{"compound": "triclinic O14 Sc7 Y3", "space_group": "P1", "method": "r²SCAN", "shear modulus [GPa]": 98, "Young's modulus [GPa]": 248}
{"compound": "triclinic F6 Ni1 Pr1", "space_group": "P-1", "method": "r2SCAN+U", "shear modulus [GPa]": 38, "Young's modulus [GPa]": 100}
{"compound": "hexagonal C3 Nb2 Si2 Ta2", "space_group": "P6_3/mmc", "method": "r²SCAN", "shear modulus [GPa]": 121, "Young's modulus [GPa]": 309}
{"compound": "Mg4Co7Ge", "space_group": "Amm2", "method": "r²SCAN", "shear modulus [GPa]": 59, "Young's modulus [GPa]": 152}